DFT results

* In3Ga4Sb7 (No. 160): DFT-LDA (remark: doubtful: it includes the strain energy of another functional's geometry) formation energy -0.08 eV per atom
* Y3ZnAl2 (P4/mmm): DFT (PBEsol) (remark: without LO-TO splitting) highest zone-center phonon frequency 240 cm⁻¹